Simulation summary

crystal & space group & system & functional & remark & phonon frequency at 50% thermal conductivity accumulation [THz] & phonon mean-free-path threshold below which 50% of heat conduction occurs [nm] \\
\hline
4H-SiC & - & Mn$_{Si}$ defect, 4H polytype, quasi-cubic (k) Si site, charge -1, 4 unpaired electrons, no free-carrier scattering, 1e20 defects/cm³, 300 K, relaxation-time approximation & HSE06 (partly with r²SCAN force constants) + T-matrix and Boltzmann transport & the same calculation in r2SCAN missed its lab check on dopants that give free carriers; the defect's scattering is probably a little low; leaves out scattering by the defect's spin or reorientation; rough, as its electronic state depends on the k-points & 2.5 & 1900 \\
Ga1 In1 O4 Zn1 & R3m, #160 & Gd$_{Zn}$ defect, ordered model, charge +1, no free-carrier scattering, 1e20 defects/cm³, 300 K, relaxation-time approximation & HSE06 (partly with r²SCAN force constants) + T-matrix and Boltzmann transport & the same calculation in r2SCAN missed its lab check on dopants that give free carriers; the defect's scattering is probably a little low; the real, disordered material conducts heat much less well & 1.3 & 150 \\
beta-Si$_{3}$N$_{4}$ & - & Cd$_{Si}$ defect, charge -2, no free-carrier scattering, 1e20 defects/cm³, 300 K, relaxation-time approximation & r²SCAN + T-matrix and Boltzmann transport & this method missed its lab check on dopants that give free carriers; the defect's scattering is probably a little low; this method makes the pure crystal's conductivity far too high & 4.5 & 50 \\
GaSb-I & - & V_Sb, charge +3, no free-carrier scattering, 1e20 defects/cm³, 300 K, relaxation-time approximation & PBEsol (partly with r²SCAN force constants) + T-matrix and Boltzmann transport & the same calculation in r2SCAN missed its lab check on dopants that give free carriers; the defect's scattering is probably a little low; the host's gap nearly or wholly closes in this functional; a lower structure may have been missed; this charge state may not be the stable one & 0.75 & 170 \\